Calculated properties

When Ru3TaTi2 [No. 65] is calculated with PET-MAD-S 1.6 (machine-learned potential), the Hill-averaged shear modulus GH is 91.59 GPa, the Young's modulus (Voigt–Reuss–Hill average) is 231.7 GPa, the ν (Hill average) is 0.265, the polycrystalline longitudinal sound velocity is 5.182 km/s, the S-wave velocity of the polycrystalline material is 2.930 km/s and the θD from elastic constants is 393.0 K.
When AsB6P3Sb2 [No. 156] is calculated with PBEsol, the Hill-averaged shear modulus GH is 113.5 GPa, the Young's modulus (Voigt–Reuss–Hill average) is 266.4 GPa, the C11 is 291.0 GPa, the C12 is 64.15 GPa, the C13 is 43.56 GPa and the C33 is 338.0 GPa.